[DFT-PBEsol] BiPO4 (Cmcm), (100) slab, 10.5 Å thick layer: γ_surf = 0.44 J/m2
[hybrid DFT (HSE06)] MgPt2Si2 (C2/m), (010) surface, 6.8 Å film (remark: doubtful: it includes the strain energy of another functional's geometry): γ_surf = 2.06 J/m2